Pollmann-Büttner model on r²SCAN+rVV10, with the ions' screening gives 6R-PbI₂ a phonon-screened direct-exciton binding energy E_b of 0.0640 eV and an exciton radius for the direct transition with phonon screening of 11.5 Å. DD-RSH-CAM with spin-orbit coupling predicts that CaZn₂N₂ (space group P3̄m1) has a calculated DD-RSH-CAM direct–fundamental gap difference E_g,dir − E_g of 0.00 eV. DFT-r2SCAN gives V₂O₅ (space group C2/c) an ion-clamped dielectric constant of 7.90. When V2O5 (Pmmn) is measured, the electronic permittivity is 4. r²SCAN+rVV10 predicts that KCu8Se8 (space group I4/mmm) has a minimum ħω_p over polarizations of 1.37 eV, a flat-surface absorptance averaged over the solar spectrum of 45 %, a plasmonic quality factor −ε_1/ε_2 at 633 nm of 1.20, a R(633 nm) of 49 %, a daylight transmittance at a film thickness of 10 nm of 85 % and a reflectance difference between polarizations at 633 nm of 36 points. DFT-r2SCAN gives AgTaO₃ (space group Cc) a magnetization M of 0.00 Bohr magnetons per atom. r²SCAN+rVV10 predicts that Li3AuSe2 (space group R-3c) has a V/N of 19.2 Å^3/atom. DFT-r2SCAN gives Li₂RuONCl₅ (space group Pmn2₁) a pressure dependence of the mean index of refraction d⟨n⟩/dP of 43.23 10⁻³ per GPa, a largest stress-optical coefficient of 15.11 per TPa, a largest longitudinal-mode acousto-optic figure of merit of 44.16 10⁻¹⁵ s³/kg and a maximum Brillouin figure of merit n⁷p²/(ρv) of 989.3 10⁻⁹ m² s/kg. r²SCAN+rVV10 gives Pb₄CdTe₅ (space group I4) a formation energy per atom of -0.46 eV/atom. DFT-r2SCAN predicts that Ba₆PdPt (space group P312) has a magnetization M of 0.00 Bohr magnetons per atom. DFT-PBEsol gives Ca4Rh6TlP6 (space group Im-3m) an average linear CTE at 300 K from full quasi-harmonic PBEsol calculations of 12.4 ppm/K and a PBEsol percentage of the other modes' thermal expansion cancelled at 300 K by phonons that stiffen on expansion of 0.0 %. r²SCAN, for the best-conducting or the mean polarisation predicts that Lu2RhIr (space group Fm-3m) (wavelength: 633, thickness: 10) has a lowest plasmon resonance energy (max-conductivity or avg. polarization) of 11.95 eV. DFT-r2SCAN gives KYCu₂P₂ (space group P3̄m1) a magnetization M of 0.00 Bohr magnetons per atom.